Computed values

With RPBE//r2SCAN+rVV10, we obtain for the reaction NH2* + H2S → SH* + NH3 (surface group's replacement) on GaN(10-10), with one NH2 on each top Ga and one H on each top N (0.99 nm² cell) (remark: not checked against measurements) an E<sub>ads</sub> before reaction (negative = bound) of 0.03 eV, an overall reaction energy, from separated reactants to separated products of -0.44 eV, a reaction energy at the most stable site found, from separated reactants to separated products of -0.58 eV, a reaction energy from separated reactants to adsorbed products, before desorption of -0.32 eV and an energy cost of desorbing the gaseous product from the surface of -0.12 eV. Calculations on a Mn substitutional on C in 3C-SiC in F-43m, cubic (q = +2, 2S = 3, relaxed to a structure like Mn_i + adjacent vacancy) with DFT-r2SCAN yield an on-site IFC of Mn (softest axis) of 14.2 eV/Å², a Mn self-force constant in the principal direction of intermediate stiffness of 24.9 eV/Å² and an on-site IFC of Mn (stiffest axis) of 24.9 eV/Å². Calculations on an O atom (bonded to 1 In, 1 Ga and 1 Zn; 2.72 Å from the defect) at interstitial H (charge +1; as a hydroxyl; nearest metals Ga at 2.4 Å, Zn at 2.4 Å, In at 3.1 Å, Ga at 3.3 Å and Ga at 3.3 Å) in low-density non-crystalline InGaZnO<sub>4</sub> (mass density 5.24 g/cm³) with LAK on r2SCAN geometries (remark: such values missed their lab check; a learned potential made the glass) yield a nuclear quadrupole coupling constant C_Q of ¹⁷O of 4.46 MHz. Calculations on gaseous TiCp(NH2)2⁻ (anion of: diamido(cyclopentadienyl)titanium) with ωB97M-V//ωB97X-D3(BJ) yield a ground state multiplicity M of 3. With LC-ωPBE-D3(BJ)/SMD//B3LYP-D4, we obtain for the aqueous oxidation of the Ge-Ge bond of GeH3-GeH3 (a cluster model of germanium) by peracetic acid (one-step oxidation, [etchant] = 1 M, 3 extra explicit H2O) (remark: this method missed its lab check) a relative Gibbs energy of the pre-reactive complex (25 °C, separated reactants as zero) of 21.3 kJ mol⁻¹, a Gibbs energy of the transition state relative to the separated reactants (2 Ge-O bonds form, Ge-Ge breaks and O-O breaks, 25 °C) of 183.8 kJ/mol and a ΔG<sub>PC</sub> relative to isolated reactants (T = 25 °C) of -334.3 kJ mol⁻¹. With ωB97X-D3(BJ), we obtain for gaseous SiI(OMe)3⁻ (doublet, anion of: iodotrimethoxysilane) (remark: the ion is at best metastable) an energy of zero-point vibrations of 3.490 eV. With DFT-r2SCAN, we obtain for interstitial Mg in a-SiN:H with 20 at.% H (q = +2, ensemble mean over amorphous models, lowest-energy site in each) (remark: this method missed its lab check; the glass is a bond-switching model; the guest binds to a flaw of the glass in some cells) a nearest-neighbour distance from Mg of 2.06 Å. Calculations on the reaction O-[C3H9Si]* + MoCp2H2 → O-MoH(C5H5)2* + [C3H9Si]H (MoCp2H2 = bis(cyclopentadienyl)dihydridomolybdenum) at a full inhibitor layer of (dimethylamino)trimethylsilane (bound by SiMe3(NMe2) + H* → SiC3H9* + C2H7N; 2.7 per nm²) on a-Al<sub>2</sub>O<sub>3</sub> with an OH site density of 7.2 sites/nm² (1.11 nm² supercell, gas pressure 10 Pa) with transition-state theory on ωB97M-V//r2SCAN+rVV10 (remark: not checked against measurements; one patch of a glass that a learned potential made; the slab has a lower form; with estimated vibrations) yield a log10 of the desorption rate constant of the gaseous product in s⁻¹ at 250 °C of 12.7. Calculations on a neutral Ga atom on Ge's site in Ge(001)-(2×1)-H surface (1.28 nm² surface cell) with r2SCAN+rVV10 yield an average distance from the gallium atom in the uppermost atomic layer to the host atoms bonded to it of 2.50 Å, a mean distance from Ga in the second atomic layer to its bonded host neighbours of 2.45 Å, a mean length of the Ga atom's bonds to the host (in the third atomic layer (between the dimer rows)) of 2.46 Å, a mean length of the Ga atom's bonds to the host (in the third atomic layer (under a dimer row)) of 2.42 Å, a mean length of the Ga atom's bonds to the host (in the fourth atomic layer (between the dimer rows)) of 2.45 Å and a mean length of the Ga atom's bonds to the host (in the fourth atomic layer (under a dimer row)) of 2.41 Å. With DFT-HSE06, we obtain for the v<sub>Zr</sub>–v<sub>O</sub> complex in monoclinic zirconia in No. 14 (most stable configuration of each charge state) (remark: not checked against measurements) a relaxation volume at charge -3, Fermi level at the top of the valence band of 5.2 Å^3 and a V<sub>rel</sub> (q = -3, E<sub>F</sub> = CBM) of 6.9 Å^3. With rev-vdW-DF2, we obtain for the surface reaction Al(CH<sub>3</sub>)<sub>2</sub>(ads) + TiBr<sub>4</sub>(ads) → Al(CH<sub>3</sub>)<sub>2</sub>Br(ads) + TiBr<sub>3</sub>(ads) on Al-terminated Al<sub>3</sub>Ti(110) (remark: this method puts whole depositions too far uphill; the program warned about an electronic state; an adsorbate has partly split) a reaction energy with each species adsorbed separately of 0.24 eV. With HSE06 on r2SCAN+rVV10 geometries, we obtain for w-AlN:(Be,O) with Be substituting 2.08% of cations and O substituting 2.08% of anions (zero stress, single Al<sub>47</sub>BeN<sub>47</sub>O SQS, homogeneous polarization switching via the nonpolar h-BN-like phase) (remark: not checked against measurements) an activation barrier for ferroelectric switching of 223.7 meV per formula unit. Calculations on the initial uptake of bis(ethylbenzene)molybdenum after the inhibitor trimethoxy(propyl)silane (100 Pa; a full layer wherever it stays) on clean TiN(100) versus amorphous SiO<sub>2</sub> with a surface OH density of 4.1 per nm² (10 Pa precursor partial pressure) with transition-state theory on r2SCAN+rVV10 (no better than guessing on published processes) (remark: this method missed its lab check on sticking probabilities; first steps on ideal surfaces, not a film's selectivity; one patch of a glass that a learned potential made; the limits are for a further step that takes 1 s or no time; the slab has a lower form; this approach missed its lab check on selectivity; uptake on SiO2 is rough; uptake on TiN(100) may be too high) yield a lower limit of lg(r_TiN(100)/r_SiO<sub>2</sub>) at 150 °C of -14.0, a lower limit of lg(r_TiN(100)/r_SiO<sub>2</sub>) at 250 °C of 1.5, a lower limit of lg(r_TiN(100)/r_SiO<sub>2</sub>) at 350 °C of 1.3, a log10 of the TiN(100)/SiO<sub>2</sub> uptake rate ratio, upper limit, at 150 °C of -12.5, a log10 of the TiN(100)/SiO<sub>2</sub> uptake rate ratio, upper limit, at 250 °C of 5.4 and a log10 of the TiN(100)/SiO<sub>2</sub> uptake rate ratio, upper limit, at 350 °C of 6.7. Calculations on F<sub>i</sub> in ZB gallium arsenide (charge state -1, free-carrier scattering neglected, defect concentration 1 × 10²⁰ cm⁻³) with PBEsol (partly with r2SCAN force constants) + T-matrix and Boltzmann transport (remark: the same calculation in r2SCAN missed its lab check on dopants that give free carriers; the defect's scattering is probably a little low) yield a mean phonon-defect scattering rate at 0.5 THz (force-constant perturbation only) of 0.052 ns⁻¹, a mean phonon-defect scattering rate at 1 THz (force-constant perturbation only) of 5.5 ns⁻¹, a mean phonon-defect scattering rate at 1.5 THz (force-constant perturbation only) of 25 ns⁻¹, a mean phonon-defect scattering rate at 2 THz (force-constant perturbation only) of 46 ns⁻¹, a mean phonon-defect scattering rate at 3 THz (force-constant perturbation only) of 28 ns⁻¹ and a mean phonon-defect scattering rate at 4 THz (force-constant perturbation only) of 9.8 ns⁻¹. Calculations on C<sub>In</sub> in zinc-blende indium arsenide (q = +1) with DFT-r2SCAN yield an off-centre shift of carbon relative to the lattice site of 0.01 Å. With B3LYP-D4/C-PCM with no outer waters, we obtain for the aqueous [Ga(OH)<sub>3</sub>(H<sub>2</sub>O)<sub>2</sub>] complex (five-coordinate TBP, S = 0) a length of the O–H bond to the most positive H atom of 0.972 Å, a zero-point vibrational energy of 232.1 kJ mol⁻¹ and a coordination number of Ga of 5. With rev-vdW-DF2 on r2SCAN+rVV10 geometries, we obtain for lone Cs atom on a substrate-free pristine 1T-HfSe<sub>2</sub> single layer (remark: the same calculation in r2SCAN+rVV10 missed its lab check) a binding energy at the most stable site, relative to the free atom (positive = bound) of 2.70 eV. Calculations on the reaction Ru(cymene)(chd)(g) + 43/2 O2(g) → Ru(s) + 16 CO2(g) + 11 H2O(g) (chd: 1,3-cyclohexadiene, cymene: p-cymene) with r2SCAN+rVV10//rev-vdW-DF2 (remark: this method missed its lab check, putting depositions too far uphill) yield an electronic contribution to the reaction energy of -87.49 eV, a Gibbs free energy change at 200 °C for gaseous reactants and products each at 1 bar of -89.82 eV, a Gibbs free energy change at 300 °C for gaseous reactants and products each at 1 bar of -90.40 eV and a Gibbs free energy change at 400 °C for gaseous reactants and products each at 1 bar of -91.00 eV. With r2SCAN-D4//ωB97X-D3(BJ), we obtain for gaseous MoCl4(PMe3) (name: tetrachloro(trimethylphosphine)molybdenum) (remark: the singlet is spin-contaminated, so the true gap is probably about twice this) an electronic energy difference (singlet minus triplet) of 0.38 eV. Calculations on *SiF<sub>3</sub> → *SiF<sub>2</sub> + *F on NbSi<sub>2</sub>(10-12) (Si-terminated) with rev-vdW-DF2 yield a transition-state Si–F bond length for the bond being broken of 2.23 Å, an abs(ν<sub>imag</sub>) at the TS, rigid slab of 48 cm-1, a net adsorbate charge at the transition state from Bader analysis of -0.85 e and a zero-point energy correction to the forward activation energy of -0.03 eV. Calculations on gaseous RuH(NHSi(NH2)3)(dmbd)(CO)2 (dmbd: 2,3-dimethylbutadiene) with ωB97X-D3(BJ) yield a dipole moment μ of 3.72 D. With ωB97M-V//ωB97X-D3(BJ), we obtain for gaseous MoSF4 (name: tetrafluorosulfidomolybdenum) a S 3p AO contribution to the ionized MO (vertical ionization) of 66 %, a F 2p AO contribution to the ionized MO (vertical ionization) of 16 %, a Mo 4d AO contribution to the ionized MO (vertical ionization) of 15 % and a root-mean-square orbital radius r<sub>rms</sub> of the electron removed by vertical ionization of 1.6 Å. Calculations on an O atom (bonded to 3 In and 1 Zn at 2.03 to 2.17 Å) in amorphous multicomponent oxide with In, Ga and Zn cations in a mole ratio of 10:1:1 (non-defective cell, melt-quench realization 3) with HSE06 on r2SCAN geometries (remark: such values missed their lab check; a learned potential made the glass) yield a nuclear quadrupole coupling constant C_Q of ¹⁷O of 3.12 MHz. With optB88-vdW//r2SCAN+rVV10, we obtain for bis(ethylcyclopentadienyl)ruthenium adsorbed on a full inhibitor layer of diethyl sulfide (bound by Et2S → C4H9S* + ½ H2; 2.7 per nm²) on clean Cu(111) surface (1.48 nm² supercell) (remark: not checked against measurements) a molecular adsorption energy, E(surface + molecule) − E(surface) − E(molecule) of -0.86 eV.